formula & symmetry & method & result \\
\hline
Ag$_{3}$Li$_{4}$NaF$_{12}$ & #204 & r²SCAN & nearest neighbours (Li–F) 1.99 Å; nearest neighbours (Ag–F) 2.04 Å; nearest neighbours (Na–F) 2.68 Å \\
C$_{10}$H$_{14}$N$_{3}$NaO$_{5}$S & #2 & r2SCAN+rVV10 & nearest neighbours (O–H) 0.97 Å; nearest neighbours (N–H) 1.01 Å; nearest neighbours (C–H) 1.08 Å; nearest neighbours (C–O) 1.25 Å; nearest neighbours (C–N) 1.29 Å; nearest neighbours (C–C) 1.38 Å \\
Tl2FePd3S6 & P-3m1 & r²SCAN & nearest neighbours (Fe–S) 2.32 Å; nearest neighbours (Pd–S) 2.36 Å; nearest neighbours (Tl–Pd) 3.11 Å \\
BiAg$_{5}$S$_{4}$ & #71 & r²SCAN & nearest neighbours (Ag–S) 2.54 Å; nearest neighbours (Bi–S) 2.82 Å \\
Cd$_{11}$Np & #221 & r²SCAN & nearest neighbours (Cd–Cd) 2.88 Å; nearest neighbours (Np–Cd) 3.50 Å \\
AgPtBa$_{4}$ & #15 & r2SCAN+rVV10 & nearest neighbours (Ba–Pt) 3.07 Å; nearest neighbours (Ba–Ag) 3.26 Å \\
Pd$_{2}$Y$_{2}$Si & #15 & r²SCAN & nearest neighbours (Pd–Si) 2.55 Å; nearest neighbours (Y–Pd) 2.90 Å \\
Pt$_{2}$LaSr & #123 & r²SCAN & nearest neighbours (La–Pt) 3.07 Å; nearest neighbours (Sr–Pt) 3.30 Å \\
Rh4Cu3Sb & I4/mmm & r²SCAN & nearest neighbours (Rh–Cu) 2.55 Å; nearest neighbours (Rh–Sb) 2.63 Å \\
ThCmO$_{4}$ & #141 & r²SCAN & nearest neighbours (Cm–O) 2.37 Å; nearest neighbours (Th–O) 2.40 Å \\
Sn$_{3}$Rh$_{4}$Sc & #139 & r²SCAN & nearest neighbours (Rh–Sn) 2.77 Å; nearest neighbours (Sc–Rh) 2.81 Å \\
MgLaTlBr$_{6}$ & #163 & r2SCAN+rVV10 & nearest neighbours (Mg–Br) 2.69 Å; nearest neighbours (La–Br) 2.94 Å; nearest neighbours (Tl–Br) 3.27 Å \\